r²SCAN+rVV10 predicts that a sheet of PbO (space group P4/nmm) (number of layers: 4) has an energy of cleavage of 0.39 J/m². PBE+D3(BJ) predicts that a sheet of HfZrSe4 (space group C2/m) (2 layers) has an energy of cleavage of 0.46 J/m².